Computed values

Task: estimate the Boltzmann equation in r²SCAN+U result for triclinic MnO₄Ta (P-1).
Answer: share of the lattice thermal conductivity that is tunnelling between modes at 300 K by the Boltzmann equation in r2SCAN+U 4.30 % and mean width of the phonons, as a share of their frequency, in r2SCAN+U at 300 K 1.6 %

Q: What does r²SCAN+U give for GdCuO3 (R-3c)?
A: The density is 8.21 g/cm³ and the energy above competing phases is 85 meV/atom.

Task: estimate the HSE result for monoclinic B₂Er₂Na₂O₁₀Se (P2₁/c) (remark: 4f levels left out).
Answer: calculated least direct gap 4.51 eV

Q: What does PET-MAD scaled to r²SCAN+rVV10, in a cluster expansion on structures that the potential relaxed and DFT didn't give for tetragonal Ga₂GeTe (I-42d) (pair: Ge Te)?
A: The disordering temperature by a learned potential's cluster expansion, scaled to DFT is 1060 K, the temperature of full disorder by a learned potential's cluster expansion, scaled to DFT is 1080 K, the share of antisites at 1000 K by a learned potential's cluster expansion, scaled to DFT is 4.2 % and the ordering energy by a learned potential's cluster expansion, scaled to DFT is 67 meV per atom.

Task: estimate the r²SCAN+rVV10 result for LaGaSn (Cmcm).
Answer: net moment 0.00 μB/atom

Q: What does r²SCAN give for the (211) surface of Au3Cd (Pm-3m)?
A: The surface energy is 0.87 J/m2.

Q: What does r²SCAN give for cubic InZr₃ (Pm-3m)?
A: The phonon-limited resistivity at 300 K is 34.4 μΩ cm.

Q: What does r²SCAN give for the (001) surface of SrBiMn2O6 (I4mm)?
A: The surface energy is 0.80 J/m2.

Task: estimate the r²SCAN result for AuSi (Cmcm).
Answer: shear modulus 29 GPa and Young's modulus 76 GPa

Task: estimate the QSGW result for rhombohedral CdGaSbTe (R3m).
Answer: least direct gap by QSGW 0.82 eV

Q: What does r²SCAN give for a (112)-oriented tetragonal AgIn₂Y surface (I4/mmm)?
A: The surface energy is 1.01 J/m2.

Task: estimate the Boltzmann equation in PET-MAD, on a structure that the potential relaxed and DFT didn't result for cubic MgTe (F-43m) (temperature: 300).
Answer: mean lattice thermal conductivity at 300 K by the Boltzmann equation in a learned potential 16.90 W/(m K), lattice thermal conductivity in its best direction at 300 K by the Boltzmann equation in a learned potential 16.90 W/(m K), lattice thermal conductivity in its worst direction at 300 K by the Boltzmann equation in a learned potential 16.90 W/(m K), ratio of the best direction's lattice thermal conductivity to the worst's at 300 K by the Boltzmann equation in a learned potential 1.00, mean lattice thermal conductivity with one isotope of each element at 300 K by the Boltzmann equation in a learned potential 17.71 W/(m K) and mean width of the phonons, as a share of their frequency, at 300 K by the Boltzmann equation in a learned potential 0.88 %